{"formula": "Mg3BN3", "sg": "P4/mmm", "case": "-3% biaxial strain in the (001) plane", "xc": "DFT (PBEsol)", "remark": "doubtful: two programs disagree under PBEsol", "phonon thermal conductivity along the c-axis at 300 K [W m⁻¹ K⁻¹]": 15.54}